Simulation summary

Crystal	Symmetry	Case	observed	Method	Remark	Result
Fe3Ni3Pd2	Cmmm	-	-	LAK	-	net spin moment 1.5 Bohr magnetons per atom
Hf2LaNaO6	Imm2	F_i^{×} center, supercell of 30 atoms	-	PBEsol	-	calculated largest spacing between adjacent energy levels near the Fermi level 3.364 eV; calculated HOMO-LUMO energy gap ΔE_HL 0.598 eV
Mg2SiO4	P-3m1	Ta_Mg center (site 1 of 2), 1 in every 8 substituted	-	PBEsol	-	substitution energy 5.2 eV
Al4InP3Sb2	R3m	Cd_In center, 1 in every 4 substituted	-	r2SCAN	-	a 4.108 Å; lattice constant c 51.00 Å; mean dopant–neighbour distance over the 4 closest atoms 2.591 Å; relative change in mean atomic volume -0.351 %
CaTi2O4-type Cr2MgO4	-	V_O^{×} center (next to 3 Cr and 2 Mg), supercell of 42 atoms	-	HSE06	not the ground state	average outward relaxation of the first-neighbor shell around the defect 0.048 Å; largest displacement of a host atom 0.198 Å
CoS2Cl2	C2/m	-	-	PBEsol	-	formation energy -0.5 eV atom⁻¹
Th3Pt4	R-3	neutral Pt vacancy (site 3 of 3), 28-atom cell, Th-rich	-	r2SCAN	-	formation energy 0.2 eV
Cu2Ca3O4Br2	I4/mmm	-	-	r²SCAN+D3(BJ)	-	calculated E_gap 0.0 eV
ScVP2O8	C2/m	-	-	PET-OMat-S (machine-learned potential)	-	cell volume per atom 12 Å^3/atom
AlIn2P3	P21	V_In^{×} center (site 1 of 2), 24 atoms per supercell, pure elements as reference	-	r2SCAN	doubtful: it includes the strain energy of another functional's geometry	formation energy 4.6 eV
MoTi3Si4	Pmmm	-	-	r2SCAN	-	cell volume per atom 14 Å^3/atom
BeZn3Se4	I-42m	(100) surface, 11.0 Å film	-	PBEsol	-	CBM depth below vacuum 5.0 eV
Ge11Si	P-4m2	V_Si^{×} center, 48-atom host supercell, Ge-rich regime	-	PBEsol	-	formation energy 2.3 eV
CdP2	Pna21	Fe_Cd center, 12.5% Fe-doped	undoped CdP2 (phase not stated): band gap 2.02 eV	HSE06	-	calculated largest spacing between adjacent energy levels near the Fermi level 1.822 eV; calculated HOMO-LUMO energy gap ΔE_HL 1.822 eV; total spin magnetic moment of the cell 4 μB; largest on-site spin moment 3.545 μB
Ba3Se2Po	P-3m1	(10-10) surface, 4.1 Å film	-	r²SCAN+D3(BJ)-ATM	-	E_surf 0.7 J/m2
ScOCl	Pmmn	sheet, 3 layers	-	HSE06+D3	-	calculated E_gap 6.0 eV
PdAl	P213	As substituting for Pd, 1 in 16	-	r2SCAN	-	DOS near E_F (about ±0.4 eV) 0.214 states/eV per atom
ScPd12Sn3	P4/mmm	neutral Sn vacancy (site 1 of 2), 32-atom cell	-	r2SCAN	-	DOS near E_F (about ±0.4 eV) 0.620 states/eV per atom
BaCuSn2	Cmcm	-	-	r2SCAN	-	DOS near E_F (about ±0.2 eV) 0.401 states/eV per atom
CoU	I213	-	-	PBEsol	-	formation energy -0.3 eV atom⁻¹
MnFe8Pd3	Pmmm	-	-	PBEsol	-	a 3.986 Å; cell parameter along the b axis 4.010 Å; lattice constant c 9.408 Å; ρ 9.066 g/cm^3; average nearest-neighbor distance 2.520 Å; mean bond length at the Mn site for 14-fold coordination 2.723 Å
Y3NiSn5	P-62m	(10-10) surface, 19.9 Å film	-	PBEsol	-	work function 3.4 eV
Sc3SiTe2	C2/m	-	-	GAM	-	DOS near E_F (about ±0.4 eV) 0.411 states/eV per atom
Pd2P (111)	Fm-3m	t_film = 19.6 Å	-	r²SCAN+D3(BJ)-ATM	-	E_surf 1.1 J/m2
TiZrHfS6	Cm	two-dimensional (2D) nanosheet, 1-layer-thick film	-	HSE06+D3	-	calculated E_gap 1.5 eV
Ba7Ca	Fm-3m	Hf substituting for Ca, 1 in 4	-	PBEsol	doubtful: a missing or small moment may come from starting with too little spin, or none	DOS near E_F (about ±0.4 eV) 1.685 states/eV per atom
Hg3Cd3S4Se2	P3m1	V_S^{×} center (site 1 of 4), 36 atoms per supercell, pure elements as reference	-	PBEsol	-	formation energy 1.5 eV
Sc4Nb4Bi3As	Amm2	-	-	r²SCAN-L	doubtful: it includes the strain energy of another functional's geometry	formation energy -0.4 eV atom⁻¹
ullmannite-type BiIrTe	-	-	-	r2SCAN	-	a 6.567 Å
GaAl3BAs5	Imm2	(100) surface, 7.7 Å film	-	PBEsol	-	CBM depth below vacuum 4.6 eV
ZrHf3O	P1	V_Zr^{×} center (12-fold site), 30 atoms per supercell, pure elements as reference	-	HSE06	doubtful: it includes the strain energy of another functional's geometry	formation energy 3.2 eV
HfSTe	P3m1	-	-	LDA	-	DOS near E_F (about ±0.4 eV) 0.247 states/eV per atom